DFT results

Crystal & Symmetry & Case & Theory & Result \\
\hline
tetragonal Be₂GeTiP₄ & I4̄ & same cell size and shape as Be₂GeSiP₄ & HSE06 hybrid DFT & calculated electronic band gap 1.46 eV \\
Hf$_3$ZrN$_4$Se$_2$ & Cm & - & DFT (PBEsol) & static dielectric constant ε$_0$ 24.5 \\